With r2SCAN, we obtain for Cu₆SnZn in Pmm2 a density of 9.06 g/cm³, an energy above competing phases of 34 meV/atom, a cohesive energy of 3.52 eV/atom and a states at Fermi level of 0.31 per eV per atom.
With r2SCAN, we obtain for Be₆NP₃ in Ia3̄ a density of 2.35 g/cm³, an energy above competing phases of 204 meV/atom and a cohesive energy of 4.12 eV/atom.
With r2SCAN, we obtain for BaV3NS4 in P1 a density of 4.38 g/cm³, an energy above competing phases of 188 meV/atom, a cohesive energy of 4.99 eV/atom and a states at Fermi level of 0.24 per eV per atom.
Calculations on Cu₂GaMn₃O₈ in P4₃2₁2 with r²SCAN+rVV10 yield a density of 5.74 g/cm³, an energy above competing phases of 20 meV/atom and a cohesive energy of 4.94 eV/atom.
Calculations on B₂O₄V in P2₁/c with r²SCAN+U yield a density of 3.62 g/cm³.
With r2SCAN, we obtain for CoGe₃ in Cmce (without spin polarization) a density of 7.42 g/cm³, a cohesive energy of 4.00 eV/atom and a states at Fermi level of 0.415 per eV per atom.
Calculations on PdRu2O4 in P2/m with r2SCAN yield a density of 6.55 g/cm³, an energy above competing phases of 300 meV/atom, a cohesive energy of 4.73 eV/atom and a states at Fermi level of 0.48 per eV per atom.
Calculations on As₃Co₂Nb in P6̄m2 (without spin polarization) with r²SCAN+rVV10 yield a density of 8.17 g/cm³, a cohesive energy of 4.72 eV/atom and a states at Fermi level of 0.431 per eV per atom.
With r2SCAN, we obtain for Bi₂CaO₈Sn in P2 a density of 7.33 g/cm³ and a cohesive energy of 4.26 eV/atom.
Calculations on ScW in P4/nmm with r2SCAN yield a density of 9.34 g/cm³, an energy above competing phases of 56 meV/atom, a cohesive energy of 5.94 eV/atom and a states at Fermi level of 0.63 per eV per atom.
With r2SCAN, we obtain for Ag₆KLaO₁₂SbSc₃ in P312 a density of 5.77 g/cm³ and a cohesive energy of 4.91 eV/atom.
With PBEsol, we obtain for La₃Ru₇ in Pnma a density of 10.21 g/cm³ and a states at Fermi level of 0.98 per eV per atom.